{"compound": "wurtzite AlN", "space_group": "P63mc", "system": "Zr on Al's site next to Zr on Al's site, charge +1, spin 1/2, about Cs symmetry, nucleus: Al with 4 N at 1.88 to 1.89 Å, 5.33 Å from the atom with the most spin", "method": "DD-PBE0 on HSE06 geometries", "²⁷Al CQ [MHz]": 1.46, "net spin within the atom's Voronoi cell [electrons]": 0.004}
{"compound": "clean W(110)", "system": "O atom (in C11H10Co2O5; bonded to C, and to 2 W of the surface) of the adsorbed product of the step CCTBA → CO* + C11H10Co2O5* (CCTBA dissociates at its Co-C bond), 0.88 nm⁻² coverage", "method": "PBEsol ΔSCF on r²SCAN+rVV10 geometries", "remark": "not checked against measurements; the product may have lower forms", "ΔEB(O 1s) + Φ(adsorbate-free surface), relative to gaseous Co2(CO)6(HC≡CtBu), O bonded to C [eV]": -2.99}
{"compound": "hafnon (HfSiO4)", "system": "pair made of F replacing O and an O monovacancy (F_{O}–V_{O}), charge 0, spin 1/2, about Cs symmetry, nucleus: Hf with 6 O at 2.09 to 2.26 Å and 1 F at 2.27 Å, 3.05 Å from the atom with the most spin", "method": "HSE06 hybrid DFT", "remark": "hardly checked against measurements for such a metal; this charge is never the stable one; the orbital term is left out, and may be large; the isotropic part lacks core polarization", "¹⁷⁷Hf Fermi contact hyperfine interaction [MHz]": 129, "¹⁷⁷Hf dipolar HFC A_dip (A∥ = A_iso + 2A_dip) [MHz]": 8.78}
{"compound": "the reaction BH3* → BH2* + H* on Ru(0001) precovered with 11.8 O per nm²", "system": "1.02 nm² cell", "method": "harmonic transition-state theory on RPBE//rev-vdW-DF2", "log10 of the forward rate constant in s⁻¹ at 200 °C": 11.9, "log10 of the forward rate constant in s⁻¹ at 300 °C": 12.1, "log10 of the forward rate constant in s⁻¹ at 400 °C": 12.3, "common logarithm of the rate constant of the back reaction in s⁻¹ per site, at 300 °C and unit coverages": 11.5}
{"compound": "bixbyite In2O3", "space_group": "No. 206", "system": "Co replacing In (Co_{In}), 6-fold O-coordinated In site, mean distance 2.18 Å, total magnetic moment 1 μB for q = +1 and 2 μB for q = 0, metastable configuration for q = 0", "method": "HSE06 hybrid DFT", "remark": "a lower electronic state was found; the host also self-traps holes; such barriers missed their lab check, and real ones can be far lower", "classical h⁺ capture barrier (CCD curve crossing, q_initial = 0) [eV]": 0.02, "non-radiative hole-capture barrier by Marcus theory, starting from charge state 0 [eV]": 0.01}
{"compound": "amorphous InGaZnO4 with 6.9 OH per nm²", "system": "band of the O-H stretch of weakly hydrogen-bonded OH bonded to In and Zn (one mode per cell) at the reacting site after the step O-H* + O-SiH2(NEt2)* → (O)2SiH2* + HNEt2 (earlier: SiH2(NEt2)2 binds at O-H and loses NEt2 as HNEt2), 1.2 nm² cell", "method": "r²SCAN+rVV10", "remark": "such values missed their lab check in r2SCAN+rVV10; one small patch, and a learned potential made the glass; the product may have lower forms; rough for a hydrogen-bonded group", "Morse-corrected vibrational frequency [cm⁻¹]": 3524}
{"compound": "m-HfO2 (-111) slab in vacuum (P21/c, 6 cation layers)", "system": "2 H2O adsorbed per face, 2 Y for Hf and 1 O vacancy per 44 Å² cell, dopants in the outermost cation layer", "method": "r²SCAN on r²SCAN+rVV10 geometries", "remark": "not checked against measurements; includes a lasting rearrangement of the host", "E_sol (from bixbyite Y2O3, releasing m-HfO2) [eV per Y]": -0.146}
{"compound": "zinc-blende GaSb", "space_group": "No. 216", "system": "H replacing Sb (H_{Sb}), charge state -2, H relaxed off-center, resembling an interstitial–vacancy pair", "method": "r²SCAN + T-matrix", "remark": "not checked against measurements; the defect's scattering is probably a little low; a charged defect's resonance can depend on the cell's size; rough, as an atom is too loosely held to be harmonic", "minimum resonant phonon-scattering frequency, sharp or broad, from the phase shifts δ(ω) [THz]": 1.0}
{"compound": "gas-phase dissociation SbMe2(tBu) → SbMe2 + tBu", "method": "CCSD(T)//ωB97X-D3(BJ)", "remark": "not checked against measurements", "bond dissociation energy at 0 K [eV]": 2.22}
{"compound": "baddeleyite (ZrO2)", "system": "Se replacing O (Se_{O}), 4-fold Zr-coordinated O site, mean distance 2.21 Å, total magnetic moment 0 μB for q = +4 and 1 μB for q = +3, metastable configuration for q = +3", "method": "HISS", "remark": "it has rearranged away from the named sites; one charge is never the lowest (negative U); the host also self-traps holes; such values missed their lab check", "vertical luminescence energy for valence-band hole capture, initial defect charge +3 [eV]": 1.04, "vertical photoionization energy for hole emission from charge state +4 [eV]": 5.42}
{"compound": "vacancy-compensated Ti-doped Zn0.67Mg0.33O in the layered hexagonal phase, kept flat, with 4.17% Ti and 4.17% vacancies per cation site", "system": "zero stress, one Zn28Mg16Ti2O48 special quasirandom structure (SQS)", "method": "r2SCAN meta-GGA", "remark": "not checked against measurements", "unit-cell parameter a [Å]": 3.443, "c-axis length [Å]": 4.360}
{"compound": "MgZn3Se4", "space_group": "No. 215", "system": "Ge replacing Mg (Ge_{Mg}), alloy with an ordered atomic arrangement", "method": "HSE06 hybrid DFT", "q_max (stable charge states) [e]": 2, "lowest stable net charge [e]": 0.00}
{"compound": "CoAl", "space_group": "No. 221", "system": "constant hydrostatic P = 4 GPa, tension ∥ [111], other σij relaxed, σ and ε referenced to the state under P alone", "method": "r2SCAN meta-GGA", "remark": "run without spin, though a magnetic state lies lower at the highest stress", "separation of the cobalt–aluminum neighbours most extended by the load at 0% applied tensile strain [Å]": 2.426, "separation of the cobalt–aluminum neighbours most extended by the load at 1% applied tensile strain [Å]": 2.451, "separation of the cobalt–aluminum neighbours most extended by the load at 2.5% applied tensile strain [Å]": 2.487, "separation of the cobalt–aluminum neighbours most extended by the load at 5% applied tensile strain [Å]": 2.548, "separation of the cobalt–aluminum neighbours most extended by the load at 7.5% applied tensile strain [Å]": 2.608, "separation of the cobalt–aluminum neighbours most extended by the load at 10% applied tensile strain [Å]": 2.669}
{"compound": "HfZrO4", "space_group": "No. 7", "system": "pair made of Ga replacing Hf and La replacing Zr (Ga_{Hf}–La_{Zr}), polar orthorhombic phase, Hf and Zr in alternate (001) planes, charge -1, spin 1/2, about C1 symmetry, nucleus: La with 8 O at 2.32 to 2.78 Å, part of the defect, 4.43 Å from the atom with the most spin", "method": "PBEsol on HSE06 geometries", "remark": "this charge is never the stable one", "net spin within the atom's Voronoi cell [electrons]": 0.019}
{"compound": "oxygen vacancy near the HfO2/Ge(001) interface", "system": "1.1 Å into the amorphous HfO2 from interface 2, the lower (001) face of Ge against HfO2, at a site bonded to 1 Ge + 1 Hf", "method": "HISS", "remark": "one site in one model; shallow levels aren't counted; includes a wider rearrangement of the stack; a nearby site is lower; a lower state of another sort isn't counted", "stable charge state throughout the Ge band gap [e]": 0.00}
{"compound": "polar Pca2_1 Hf0.5Zr0.5O2(001) slab between the O faces of two RuO2(100) electrodes shorted together", "system": "8 cation planes thick, ordered alloy, rutile RuO2 strained to fit the film, abrupt single-domain model, polarization counted from cubic fluorite, with 1/2 O removed and 1/2 F added for each outermost cation at its top interface, polarized away from the top interface", "method": "LDA on r²SCAN+rVV10 geometries", "remark": "not checked against measurements; an energy is sensitive to spin; the reference film became distorted at an interface; includes any change in the interface's reconstruction", "energy change from the stoichiometric interface (relative to O2 and F2 at 0 K, uncorrected) [eV per O replaced]": -1.51}